First-principles data

Q: What does LAK + Boltzmann transport with a constant relaxation time give for HfPtGa [P-62c] (r2SCAN structure) (remark: the same calculation in r2SCAN missed its lab check on Hall coefficients for a constant mean free path; a component's sign depends on the scattering that is assumed; so anisotropic that a polycrystal's value can lie far from the mean)?
A: The ordinary weak-field Hall coefficient at 295 K (negative if electron-like) (field along a) is -4.07 ×10⁻¹⁰ m³/C, the ordinary weak-field Hall coefficient at 295 K (negative if electron-like) (field along c) is 6.47 ×10⁻¹⁰ m³/C and the ordinary weak-field Hall coefficient at 295 K (negative if electron-like) (averaged over directions) is -0.556 ×10⁻¹⁰ m³/C.

Q: What does optB88-vdW//r2SCAN+rVV10 give for the reaction [C2H3O2]* + Ru(tmm)(CO)3 → [C2H3O2]Ru(tmm)(CO)2* + CO (Ru(tmm)(CO)3 = tricarbonyl(trimethylenemethane)ruthenium) at a full inhibitor layer of acetic acid (bound by AcOH → C2H3O2* + ½ H2; 7.4 per nm²), less one molecule per cell, on bare W(110) (1.48 nm² cell) (remark: not checked against measurements; a lower path may exist; an unconfirmed saddle)?
A: The transition-state energy (relative to the separated reactants) is 1.92 eV and the activation barrier (from the adsorbed state) is 2.33 eV.

Q: What does r2SCAN+rVV10//rev-vdW-DF2 give for BCl₃* → BCl₂* + Cl* on Ni(111) (remark: not checked against measurements)?
A: The reaction energy (each species adsorbed separately) is -0.77 eV.

Task: estimate the r2SCAN + spin-orbit coupling + Boltzmann transport result for CrB-type NbB [No. 63] (remark: the same calculation in r2SCAN missed its lab check).
Answer: phonon-limited resistivity at 673 K (along a) 35.0 μΩ cm, phonon-limited resistivity at 673 K (along b) 24.6 μΩ cm, phonon-limited resistivity at 673 K (along c) 23.2 μΩ cm and phonon-limited resistivity at 673 K (averaged over directions) 26.7 μΩ cm

Task: estimate the B2GP-PLYP-D3(BJ)//ωB97X-D3(BJ) result for the gas-phase dissociative ionization e⁻ + BH(OEt) → BH + OEt⁺ (rearranged) + 2 e⁻ (remark: not checked against measurements).
Answer: thermochemical threshold energy at 0 K 11.49 eV

Task: estimate the r2SCAN meta-GGA result for an In atom (bonded to 5 O; to 6 O without the defect; 2.06 Å from the defect) at an O vacancy (charge +2; the missing O was bonded to 3 In; nearest metals In at 2.1 Å, In at 2.1 Å, In at 2.3 Å, In at 3.5 Å and In at 3.6 Å) in amorphous-phase In₂O₃ (remark: such values missed their lab check, which had only other elements; a learned potential made the glass; includes a lasting rearrangement of the glass).
Answer: quadrupole coupling C_Q of ¹¹⁵In 222 MHz and field-gradient asymmetry η 0.45

Q: What does r2SCAN+rVV10//rev-vdW-DF2 give for TiH(N(CH3)2)2Cl adsorbed on Al-terminated γ-TiAl(110) (remark: the same calculation in rev-vdW-DF2 missed its lab check; the slab's lower magnetic state isn't used)?
A: The formation energy (against Ti(s), CH4(g), NH3(g), HCl(g) and H2(g)) is -1.06 eV.

Q: What does HSE06 on r2SCAN geometries give for an O atom (bonded to 4 In; 3.91 Å from the defect) at interstitial H (charge +1; as a hydroxyl; nearest metals Ga at 2.5 Å, In at 2.7 Å, Ga at 2.9 Å, Ga at 3.2 Å and In at 3.2 Å) in amorphous InGaO_x (In/Ga = 3/1) (remark: such values missed their lab check; a learned potential made the glass)?
A: The quadrupole coupling C_Q of ¹⁷O is 3.08 MHz.

Q: What does DFT-LDA give for La-doped rutile TiO₂ with 1 La replacing Ti and 1 interstitial H per 16 formula units (lowest in energy of the configurations sampled, zero-stress P1 structure, undistorted rutile axes a ≤ b, monodomain at 0 K with strain held fixed) (remark: the same calculation in r2SCAN+rVV10 missed its lab check; the rutile cell is partly reconstructed; the rutile cell can't hold a distortion that may lower it; the cell is polar, so this may be a frozen ferroelectric's response; undoped rutile TiO2 comes out much too soft)?
A: The lowest principal static permittivity is 107, the middle principal static permittivity is 170 and the highest principal static permittivity is 208.

Q: What does r2SCAN ΔSCF on r2SCAN+rVV10 geometries give for a Cl atom (bonded to Zr, and to 2 Ru of the surface; one of 2 alike) of intact adsorbed ZrCl4 on adsorbate-free Ru(0001) (coverage 0.99 × 10¹⁴ cm⁻²) (remark: its lab check passed, but had no case like this)?
A: The core-level Cl 2p3/2 binding energy (from the Fermi level, calibrated to one measured line) is 199.03 eV.

Task: estimate the LAK on r2SCAN geometries result for a Zn atom (bonded to 4 O; 3.78 Å from the defect) at an O vacancy (charge 0; the missing O was bonded to 2 Ga and 1 Zn; nearest metals Ga at 1.4 Å, Ga at 1.7 Å, Zn at 2.0 Å, Zn at 3.0 Å and In at 3.2 Å) in amorphous phase of In-Ga-Zn-O with 2:1:2 cation stoichiometry (remark: such values missed their lab check; a learned potential made the glass).
Answer: quadrupole coupling C_Q of ⁶⁷Zn 16.1 MHz

Q: What does r2SCAN+rVV10 give for SiMe2(NMe2)2 adsorbed on Mo(110), with half a layer of O in threefold hollows (2×1) (molecular adsorption, coverage 0.89 nm⁻²)?
A: The shortest bond from adsorbate N to surface Mo is 2.35 Å, the shortest bond from adsorbate Si to surface O is 1.91 Å, the largest change in Si-N bond length on adsorption is 0.208 Å, the largest change in C-N bond length on adsorption is 0.042 Å and the largest change in Si-C bond length on adsorption is 0.034 Å.

Q: What does r2SCAN+rVV10 give for the reaction Si-O + H2O → Si-OH + H-O of one molecule with one Si-O bond in borophosphosilicate glass with three B and two P to 14 Si (modelled as Si28B6P4O75) (at one 1.62 Å bond picked for a low transition state, with the attacked Si bonded to 4 O, and the leaving O to 2 Si at an angle of 144° to the bond, before the molecule comes) (remark: the glass is a bond-switching model)?
A: The Bader charge of the attacked Si is 3.27 e and the Bader charge of the leaving O is -1.63 e.

Task: estimate the optB88-vdW//rev-vdW-DF2 result for surface-bound NH₂ on the mixed Al/Ni-terminated (110) plane of NiAl (in-plane cell area 0.94 nm²) (remark: not checked against measurements; the surface itself rearranges).
Answer: mean formation energy per adsorbate (10.7 per nm², against NH3(g) and H2(g)) -0.38 eV and mean formation energy per adsorbate (12.8 per nm², against NH3(g) and H2(g)) -0.28 eV

Q: What does LAK on r2SCAN geometries give for an O atom (bonded to 1 In and 2 Ga at 1.80 to 2.19 Å) in amorphous phase of In-Ga-Zn-O with 2:2:1 cation stoichiometry (undefected host, quenched structure no. 5) (remark: such values missed their lab check; a learned potential made the glass)?
A: The quadrupole coupling C_Q of ¹⁷O is 4.81 MHz.

Q: What does DFT-LDA give for tetragonal P42/nmc Hf₀.₅Zr₀.₅O₂ (epitaxially strained to the (111) plane of the polar phase at -1% biaxial strain, in its own lowest-energy orientation, single Hf₁₆Zr₁₆O₆₄ SQS) (remark: not checked against measurements)?
A: The mean optical permittivity is 5.41.